DFT results

Q: What does DFT-HSE06 give for a slab cut parallel to the (001) plane of MgYPd (slab thickness of about 13 Å, indexed in the ordered cell, Y atoms nearest the surface replaced with Yb)?
A: The density of states within about 0.2 eV of the Fermi energy is 0.408 states/eV per atom.

Q: What does PBE0 give for Se substituting for S in CsCeS2 (R-3m) (1 in 14) (remark: doubtful)?
A: The theoretical maximum gap around the Fermi energy is 3.115 eV.

Q: What does DFT-r2SCAN give for neutral La on the Ti site in La2ZrTiO7 (Imma, no. 74) (cell size N_atoms = 44)?
A: The mean radial displacement of the defect's first coordination shell (positive outward) is 0.311 angstrom and the maximum change in position of a host atom is 0.416 angstrom.

Q: What does TM give for Pt-site Ir in TiWCoPt (Pmmm, no. 47) (1 out of 8) (remark: doubtful: it includes the strain energy of another functional's geometry)?
A: The substitution energy E_sub is 0.19 eV.

Q: What does DFT (LDA) give for a two-dimensional structure of RhTeBr (C2/m, no. 12) (1L nanosheet)?
A: The me* is 0.37 mₑ.

Q: What does EV93 give for an AcScTeO6(11-20) slab (P312, no. 149) (10.7 Å thick film)?
A: The theoretical E_gap is 2.82 eV.

Task: estimate the DFT-PBEsol result for Zr4Sb2AsP (P-3m1, no. 164).
Answer: mean atomic volume 21.1 Å3/atom

Q: What does r2SCAN+SOC give for a neutral Sb vacancy (site 2 of 2) in In3GaSb4 (C2) (24-atom cell, from the pure elements) (remark: doubtful: it includes the strain energy of another functional's geometry)?
A: The defect formation energy is 0.62 eV.